Computed values

Formula & Space group & Theory & Average volume per atom [Å^3/atom] \\
\hline
ordered Cd$_{0.75}$Zn$_{0.25}$Te & No. 121 & r²SCAN+rVV10 & 33.1 \\